CaNi4In (F-43m) | r2SCAN | N(E$_F$) 0.59 per eV per atom
Tb2Cu2In (P4/mbm) | r2SCAN | N(E$_F$) 0.73 per eV per atom
ScPdAgGa (F-43m) | r2SCAN | N(E$_F$) 0.48 per eV per atom
Nb$_3$Co$_5$B$_2$ (P4/mbm, tetragonal) | r2SCAN | N(E$_F$) 0.57 per eV per atom
PtAu$_2$Zn$_3$ (P4/mmm, tetragonal) | r2SCAN | N(E$_F$) 0.29 per eV per atom
GdFe$_5$P$_3$ (Pnma, orthorhombic) | r2SCAN | N(E$_F$) 0.48 per eV per atom
Ba2InZrTe5 (Cmc21) | r2SCAN+rVV10 | N(E$_F$) 0.21 per eV per atom
Zr$_2$NiAl (P2$_1$/m, monoclinic) | r2SCAN | N(E$_F$) 0.70 per eV per atom
YbHg3 (P63/mmc) | r2SCAN | N(E$_F$) 0.54 per eV per atom
ThPtH (P2$_1$/m, monoclinic) | r2SCAN | N(E$_F$) 0.41 per eV per atom
BaMg$_2$GaGe (I4mm, tetragonal) | r2SCAN | N(E$_F$) 0.30 per eV per atom
MgPtTaO$_6$ (P4$_2$nm, tetragonal) | r2SCAN | N(E$_F$) 0.27 per eV per atom
Ta$_2$VMn$_3$ (P6$_3$/mmc, hexagonal) | r2SCAN | N(E$_F$) 0.85 per eV per atom
Nb3Au (P4/mmm) | r2SCAN | N(E$_F$) 0.83 per eV per atom
SrAg$_3$Au$_9$ (C2/m, monoclinic) | r2SCAN | N(E$_F$) 0.22 per eV per atom
MnNi$_4$Ge (C2/m, monoclinic) | r2SCAN | N(E$_F$) 0.47 per eV per atom